DFT results

r²SCAN predicts that neutral Cd on the Zn site (site 2 of 2) in Cd<sub>5</sub>Zn<sub>2</sub>SSe<sub>6</sub> in R3m, rhombohedral (42-atom cell, from the pure elements) has a defect formation energy of 0.00 eV.
PBE+D3(BJ) predicts that a neutral Se-on-Zn antisite (next to 1 Se and 3 Te) in Zn2SeTe in P3m1 (36-atom cell, from the pure elements) (remark: doubtful: it includes the strain energy of another functional's geometry) has a defect formation energy of 2.17 eV.
PET-OMAD-S (machine-learned potential) predicts that a neutral In vacancy defect in rock-salt InP (32-atom cell, In-rich) has a defect formation energy of 2.18 eV.
SevenNet-0+D3(BJ) (machine-learned potential) predicts that a neutral Ga vacancy in a sheet of NiGa2S4 (28-atom cell, from the pure elements) has a defect formation energy of 2.09 eV.